First-principles data

Ti2TaSi2 [P4/mbm], (101) surface, 9.0 Å film
functional: PET-MAD-S 1.6 (machine-learned potential)
surface energy: 2.72 J/m2

RbLiBr2 [P4/nmm], (100) slab, 10.0 Å film
functional: PET-OMat-S (machine-learned potential)
surface energy: 0.12 J/m2

orthorhombic INZn$_2$ [Pnma], (001) slab, 11.8 Å slab
functional: DFT (r2SCAN)
surface energy: 0.77 J/m2

tetragonal CHf$_3$N$_4$Zr$_2$ [I4/mmm], (110) slab, 4.5 Å slab
functional: DFT (r2SCAN)
remark: doubtful: it includes the strain energy of another functional's geometry
surface energy: 1.73 J/m2

tetragonal Ta$_8$V [I4/mmm], (100) slab, 9.7 Å slab
functional: DFT (r2SCAN)
surface energy: 2.56 J/m2

hexagonal AlCo$_5$ [P$\bar{6}$2m], (10$\bar{1}$0) slab, 3.7 Å slab
functional: DFT (r2SCAN)
surface energy: 2.59 J/m2

YMnAu4(1 1 0) slab [P4/mmm, no. 123], 7.5 Å film
functional: DFT (PBEsol)
surface energy: 1.02 J/m2

trigonal Sb$_2$TeY$_3$ [P$\bar{3}$m1], (10$\bar{1}$0) slab, 11.2 Å slab
functional: hybrid DFT (HSE06)
remark: doubtful: it includes the strain energy of another functional's geometry
surface energy: 1.43 J/m2

orthorhombic Ge$_2$IrLa [Cmcm], (001) slab, 8.7 Å slab
functional: r2SCAN+SOC
remark: doubtful: it includes the strain energy of another functional's geometry
surface energy: 1.13 J/m2

tetragonal Al$_2$La$_3$Mg [P4/mmm], (110) slab, 10.6 Å slab
functional: hybrid DFT (HSE06)
remark: doubtful: it includes the strain energy of another functional's geometry
surface energy: 0.88 J/m2

tetragonal AgY$_5$ [P4/mmm], (110) slab, 10.0 Å slab
functional: r2SCAN+rVV10
remark: doubtful: it includes the strain energy of another functional's geometry
surface energy: 1.08 J/m2

cubic GeMg$_2$, (111) slab, 3.7 Å slab
functional: PET-OMat-S (machine-learned potential)
surface energy: 0.57 J/m2

tetragonal CdHg$_2$S$_4$Zn [I$\bar{4}$2m], (100) slab, 8.6 Å slab
functional: DFT (r2SCAN)
surface energy: 0.71 J/m2

tetragonal FeGe$_2$RuSr [I$\bar{4}$m2], (100) slab, 6.1 Å slab
functional: DFT (PBEsol)
surface energy: 1.50 J/m2

tetragonal BaSe$_4$TiZn [P4/nbm], (101) slab, 9.6 Å slab
functional: DFT (r2SCAN)
surface energy: 0.46 J/m2

rhombohedral CsF$_6$I [R$\bar{3}$], (11$\bar{2}$0) slab, 12.2 Å slab
functional: AM05
remark: doubtful: it includes the strain energy of another functional's geometry
surface energy: 0.17 J/m2